Calculated properties

[DFT-r2SCAN] cubic intermetallic ReRuFeAl (No. 216) (remark: doubtful): average volume per atom = 13.5 Å3/atom